Computed values

formula; system; theory; remark; result
near-interface Ge2O≡Ge• center with added Cl in SiO2/Ge(001); distance from interface 1 into the Ge: 0.6 Å; r²SCAN; "one site in one model; the site was built around H, so may be tight; a lower structure may be missing; not checked against measurements"; "E(products) − E(reactants) for passivation by atom exchange with molecular Cl2, with εF at germanium midgap -1.23 eV; passivation energy with HCl, releasing 1/2 H2 (negative if exothermic, Fermi level at Ge midgap) -0.26 eV"
V_O with added Cl near the a-HfO2/a-InGaZn4O7 interface; 0.6 Å into the a-InGaZn4O7 from interface 1; HISS; "one site in one model; a nearby site is lower; a lower state of another sort isn't counted; includes a wider rearrangement of the stack; a lower structure may be missing; not checked against measurements"; "passivation reaction energy at the midgap Fermi level of amorphous InGaZn4O7, chemical potential set by Cl2 molecules (negative if exothermic) -0.41 eV; defect passivation energy using HCl precursor, 1/2 H2 released, mid-gap Fermi level of amorphous InGaZn4O7 (negative = energy released) 0.61 eV"
an O vacancy with added Cl near the interface of amorphous Al2O3 on amorphous InGaZnO4; 0.2 Å into the amorphous InGaZnO4 from interface 1; HISS; "one site in one model; a lower structure may be missing; not checked against measurements"; "passivation reaction energy at the midgap Fermi level of amorphous InGaZnO4, chemical potential set by Cl2 molecules (negative if exothermic) -0.27 eV; defect passivation energy using HCl precursor, 1/2 H2 released, mid-gap Fermi level of amorphous InGaZnO4 (negative = energy released) 0.75 eV"
an O vacancy with added Cl near the interface of amorphous HfO2 on amorphous In2O3; 2.4 Å into the amorphous In2O3 from interface 1; HISS; "one site in one model; a lower structure may be missing; includes a wider rearrangement of the stack; not checked against measurements"; "passivation reaction energy at the midgap Fermi level of amorphous In2O3, chemical potential set by Cl2 molecules (negative if exothermic) 0.81 eV; defect passivation energy using HCl precursor, 1/2 H2 released, mid-gap Fermi level of amorphous In2O3 (negative = energy released) 1.82 eV"
V_O with added Cl near the a-SiO2/a-InGaZnO4 interface; 3.3 Å into the a-InGaZnO4 from interface 1; HISS; "one site in one model; includes a wider rearrangement of the stack; a lower structure may be missing; not checked against measurements"; "passivation reaction energy at the midgap Fermi level of amorphous InGaZnO4, chemical potential set by Cl2 molecules (negative if exothermic) 0.33 eV; defect passivation energy using HCl precursor, 1/2 H2 released, mid-gap Fermi level of amorphous InGaZnO4 (negative = energy released) 1.34 eV"
a Si dangling bond (backed by two Si and one Ge) with added Cl near the interface of HfO2/SiO2 on Si0.75Ge0.25(001) strained to Si; 0.5 Å into the Si0.75Ge0.25 from interface 1, the upper (001) face of Si0.75Ge0.25 against SiO2; HISS; "one site in one model; the site was built around H, so may be tight; a lower structure may be missing; not checked against measurements"; "final-minus-initial energy of the passivation reaction, exchanging atoms with molecular Cl2, at EF = Ev + Eg/2 of Si0.75Ge0.25 -2.87 eV; passivation reaction energy (negative if exothermic) from HCl, releasing 1/2 H2 (Fermi level at mid-gap of Si0.75Ge0.25) -1.85 eV"
complex of one oxygen vacancy and one added chlorine atom near the boundary between an amorphous Al2O3 film and bixbyite-phase In2O3(001); 5.2 Å into the a-Al2O3 from interface 1; HISS; "one site in one model; a nearby site is lower; a lower state of another sort isn't counted; a lower structure may be missing; not checked against measurements"; "defect passivation energy for atom exchange with Cl2 molecules at a mid-gap Fermi level in bixbyite-type In2O3 (negative when exothermic) -1.14 eV; passivation reaction energy (negative if exothermic) from HCl, releasing 1/2 H2 (Fermi level at mid-gap of bixbyite In2O3) -0.12 eV"
a Si dangling bond (backed by three Si) with added Cl near the interface of HfO2 on Si(001); 0.6 Å into the Si from interface 1, the upper (001) face of Si against HfO2; HSE; "one site in one model; the site was built around H, so may be tight; a lower structure may be missing; not checked against measurements"; "E(products) − E(reactants) for passivation by atom exchange with molecular Cl2, with εF at silicon midgap -1.73 eV; passivation energy with HCl, releasing 1/2 H2 (negative if exothermic, Fermi level at Si midgap) -0.75 eV"
V_O with added Cl near the a-HfO2/a-InGa3Zn2O8 interface; 0.7 Å into the a-InGa3Zn2O8 from interface 1; HSE; "one site in one model; a nearby site is lower; a lower state of another sort isn't counted; a lower structure may be missing; not checked against measurements"; "passivation reaction energy at the midgap Fermi level of amorphous InGa3Zn2O8, chemical potential set by Cl2 molecules (negative if exothermic) 0.13 eV; defect passivation energy using HCl precursor, 1/2 H2 released, mid-gap Fermi level of amorphous InGa3Zn2O8 (negative = energy released) 1.11 eV"
Si dangling bond (backed by three O) with added Cl near the interface of SiO2 on Si0.75Ge0.25(110) strained to Si; 4.3 Å into the a-SiO2 from interface 2; HISS; "one site in one model; the site was built around H, so may be tight; a lower structure may be missing; not checked against measurements"; "final-minus-initial energy of the passivation reaction, exchanging atoms with molecular Cl2, at EF = Ev + Eg/2 of Si0.75Ge0.25 -3.35 eV; passivation reaction energy (negative if exothermic) from HCl, releasing 1/2 H2 (Fermi level at mid-gap of Si0.75Ge0.25) -2.33 eV"
Si dangling bond (backed by two N and one O) with added Cl near the interface of Si4O5N2 on Si(001); 1.9 Å into the a-Si4O5N2 from interface 1; HSE; "one site in one model; the site was built around H, so may be tight; a lower structure may be missing; not checked against measurements"; "E(products) − E(reactants) for passivation by atom exchange with molecular Cl2, with εF at silicon midgap -2.48 eV; passivation energy with HCl, releasing 1/2 H2 (negative if exothermic, Fermi level at Si midgap) -1.50 eV"
Si dangling bond (backed by three N) with added Cl near the interface of SiO2 on Si3N4; 2.0 Å into the a-Si3N4 from interface 1; r²SCAN; "one site in one model; the site was built around H, so may be tight; a lower structure may be missing; not checked against measurements"; "passivation reaction energy at the midgap Fermi level of amorphous Si3N4, chemical potential set by Cl2 molecules (negative if exothermic) -3.33 eV; defect passivation energy using HCl precursor, 1/2 H2 released, mid-gap Fermi level of amorphous Si3N4 (negative = energy released) -2.36 eV"
near-interface Si dangling bond (three Si–C back bonds) in polar-face 4H-SiC/SiO2 after Cl addition; 0.8 Å deep in 4H-SiC, interface 1, Si-face (0001) 4H-SiC/SiO2; r²SCAN; "one site in one model; the site was built around H, so may be tight; a lower structure may be missing; not checked against measurements"; "passivation reaction energy Er w.r.t. Cl2 molecules, with the Fermi energy at the centre of the 4H-SiC band gap (negative values exothermic) -1.71 eV; passivation reaction energy (negative if exothermic) from HCl, releasing 1/2 H2 (Fermi level at mid-gap of 4H-SiC) -0.74 eV"
Si dangling bond (backed by two Si and one O) with added Cl near the interface of La-doped HfO2/SiO2 on Si(001); 0.4 Å deep in Si, interface 4, bottom Si(001)/SiO2 interface; r²SCAN; "one site in one model; the site was built around H, so may be tight; a lower structure may be missing; not checked against measurements"; "E(products) − E(reactants) for passivation by atom exchange with molecular Cl2, with εF at silicon midgap -3.17 eV; passivation energy with HCl, releasing 1/2 H2 (negative if exothermic, Fermi level at Si midgap) -2.20 eV"
Si(001)/SiO2 interface, model 3; Si dangling bond (backed by three Si, a centre of the Pb family) with added Cl near the interface, distance from interface 1 into the Si: 0.9 Å; HISS; "one site in one model; the site was built around H, so may be tight; a lower structure may be missing; not checked against measurements"; "E(products) − E(reactants) for passivation by atom exchange with molecular Cl2, with εF at silicon midgap -2.65 eV; passivation energy with HCl, releasing 1/2 H2 (negative if exothermic, Fermi level at Si midgap) -1.63 eV"
O vacancy with added Cl near the interface of orthorhombic Hf0.5Zr0.5O2(100) on amorphous SiO2; in o-Hf0.5Zr0.5O2, 0.7 Å away from interface 1; r²SCAN; "one site in one model; not checked against measurements"; "passivation reaction energy (negative if exothermic) exchanging atoms with Cl2 molecules (Fermi level at mid-gap of orthorhombic Hf0.5Zr0.5O2) -0.71 eV; passivation reaction energy (negative if exothermic) from HCl, releasing 1/2 H2 (Fermi level at mid-gap of orthorhombic Hf0.5Zr0.5O2) 0.26 eV"